When orthorhombic CsPbBr3 (uniaxially strained by +1.6% along [010], zero transverse strain) is calculated with HSE06, the theoretical E_g^dir is 3.831 eV.

We ran HSE06 on LaPdSi [P63/mmc] (remark: doubtful: it includes the strain energy of another functional's geometry) and found that its ΔE_f is -1.04 eV atom⁻¹.

When triclinic NaAuCdSiS2Se2 [P1] (keeping the NaAgCdSiS2Se2 lattice) is calculated with HSE06, the theoretical E_g^dir is 2.649 eV.

We ran r²SCAN+rVV10 on trigonal NbWSe2Te2 [P3m1] and found that its unit-cell edge length a is 3.496 angstrom, its unit-cell parameter c is 13.52 angstrom, its calculated density is 8.004 g cm⁻³ and its avg. NN distance r_NN is 2.634 angstrom.

When monoclinic NaTlFe2S4 [Cm] is calculated with r2SCAN (remark: not the ground state; doubtful), the D(E) averaged from about 0.4 eV below to about 0.4 eV above E_F is 0.757 states/eV per atom and the highest Gamma-point phonon wavenumber of the calculated cell is 441.9 cm-1.

When KNaCdSnS4 [I-4] is calculated with HSE06, the theoretical band-gap energy is 3.07 eV.

We ran PBEsol on monoclinic Na2AuCoO4 [Cm] (+1.5% (100) biaxial strain) (remark: doubtful: it relaxed to a cell whose proportions differ from the given one's by over 8%) and found that its magnetic moment is 0.00 μB per atom.

We ran r²SCAN+SOC on rhombohedral V4Pt [R-3m] and found that its D(E) averaged from about 0.2 eV below to about 0.2 eV above E_F is 0.925 states/eV per atom.